First-principles data

According to PW91, Ru2RhNiAl4 (space group R-3m) (-3% uniaxial strain along [0001]) has a volume per atom of 13.0 Å3/atom.

According to PET-OMat-S (machine-learned potential), Ge2 Pd6 Si1 (space group P-6) has a volume per atom of 15.1 Å3/atom.

At the PET-OMAD-S (machine-learned potential) level, the lithium hafnium oxide Li8HfO6 (space group R-3) shows a volume per atom of 8.7 Å3/atom.

According to DFT (PBE), pyrochlore Pb2Ta2O7 (space group Fd-3m) (at a pressure of 12 GPa) has a volume per atom of 13.4 Å3/atom.

According to rigid-ion Morse (force field), GeSi3O8 (space group Cmmm) (-3% biaxial strain in the (010) plane) has a volume per atom of 8.3 Å3/atom.

At the DFT (PBEsol) level, the zirconium tantalum silicide ZrTa3Si4 (space group Pmm2) shows a volume per atom of 16.1 Å3/atom.

According to DFT (PBE), the tantalum nickel phosphide TaNiP (space group Pnma) has a volume per atom of 13.0 Å3/atom.

At the DFT (PBEsol) level, Ge1 O8 Si2 Sn1 (space group Pmmm) (under biaxial strain of +3% in the (001) plane) shows a volume per atom of 9.9 Å3/atom.